First-principles data

r2SCAN+rVV10 gives Na2SnGeI3Br3 in P21/m a formation enthalpy of -0.96 eV per atom.

HSE06 gives Cu$_2$AgSnP$_7$ in P2$_1$, monoclinic a formation enthalpy of -0.14 eV per atom.

When KHg2 (orthorhombic, Imma) is measured, the formation enthalpy is -18.5 kcal/mol (298 K). r²SCAN gives KHg$_2$ in P6/mmm, hexagonal a formation enthalpy of -0.28 eV per atom.

r2SCAN+rVV10 predicts that ordered FeSe$_{1.5}$S$_{0.5}$ in P2$_1$, monoclinic has a formation enthalpy of -0.38 eV per atom.

r2SCAN+rVV10 gives GaSbSe in P2/m, monoclinic a formation enthalpy of -0.39 eV per atom.

r2SCAN+rVV10 gives Hg$_2$PoSe in Pmmn, orthorhombic a formation enthalpy of 0.01 eV per atom.

r²SCAN predicts that HfTiSnO$_6$ in P4$_2$nm, tetragonal has a formation enthalpy of -2.96 eV per atom.

In the lab, CeO2 (fluorite, Fm-3m) shows a formation enthalpy of -1089 kJ/mol (298 K). HSE06+D3 gives fluorite CeO2 in Fm-3m (no spin) a formation enthalpy of -3.59 eV per atom.

r²SCAN predicts that HfZr2N in Cmc21 has a formation enthalpy of -1.03 eV per atom.

r²SCAN gives TlBa2Sr2V3O12 in I41/acd a formation enthalpy of -2.89 eV per atom.

HSE06+D3 gives SiSeS in Pna2$_1$, orthorhombic a formation enthalpy of -0.60 eV per atom.

r2SCAN+rVV10 gives monoclinic PrSb3S6 in P21/m a formation enthalpy of -0.84 eV per atom.